Crystal  Space group  Case  Functional  Remark  Result
Zn3Sc2Si  Pmc21  -  r2SCAN meta-GGA  -  bulk modulus 94 GPa
BiLa3O6  I213  -  HSE06 hybrid DFT  -  theoretical least direct gap 3.88 eV; theoretical band gap with spin-orbit coupling 3.55 eV
BiSc3S6  P21/m  (10-1) surface  r2SCAN+rVV10  -  surface energy 0.64 J/m2
La4Sb2O  I4/mmm  (001) surface  r2SCAN meta-GGA  on (001), N next to La, H to La and Sb  barrier to splitting gaseous NH3 in r2SCAN 0.51 eV; barrier to splitting adsorbed NH3 in r2SCAN 1.37 eV; transition-state energy for splitting NH3 in r2SCAN 0.514 eV
Al3PdSc3Si2(11-20) slab  P-62m  -  r2SCAN+rVV10  -  surface energy 1.67 J/m2
Pt2NiNaO6  C2/m  -  r2SCAN meta-GGA  -  shear modulus 37 GPa; Young's modulus 94 GPa
monoclinic copper germanium sulphide  -  -  derived from HSE06, and from the study of doping limits (r2SCAN, against HSE06's band edges)  -  span between the two doping limits 1.19 eV
CaSrGe  Pnma  gap: HSE06, wavelength: 589, thickness: 500  r2SCAN with independent particles and HSE06's gap, where absorption reaches 1 per μm  -  photon energy at which absorption reaches 1 per μm 0.91 eV
Hf2Ga2Al  Fdd2  (131) surface  r2SCAN meta-GGA  -  surface energy 1.93 J/m2
GaCo2Hf2  Immm  -  r2SCAN meta-GGA  -  spin polarisation of the current, negative for the minority spin 42 %; lowest plasma frequency of any direction 2.77 eV; highest plasma frequency of any direction 4.60 eV; resistivity times mean free path 14.4 10⁻¹⁶ Ω m²; resistivity times mean free path, along the best axis 10.7 10⁻¹⁶ Ω m²; resistivity times mean free path, along the worst axis 25.4 10⁻¹⁶ Ω m²
NaSn4Se5  I4/m  (100) surface  r2SCAN+rVV10  -  surface energy 0.35 J/m2
inverse spinel diiron nickel tetraoxide  Imma  -  r2SCAN+U+rVV10 (on a learned potential's structures, which DFT didn't relax again where its forces were small, with any size correction from that potential's own relaxations)  here with no correction for the supercell's size  migration barrier for O by vacancies along the easiest path 0.91 eV
InMg2CuSe4  I-42m  -  r2SCAN meta-GGA  -  volume 25.4 Å³/atom
MgY2Ge2(100) slab  P4/mbm  -  r2SCAN meta-GGA  -  work function 3.85 eV
Ga7Ir2Sc  I4/mmm  -  r2SCAN meta-GGA  -  bulk modulus 111 GPa
PbAs2O6  P-31m  -  r2SCAN meta-GGA  -  share of the equilibrium shape on {0001} 15.8 %